Calculated properties

1. AsNaO5Tc [Pnma, orthorhombic], (011) face: DFT-r2SCAN γ_surf 0.54 J/m²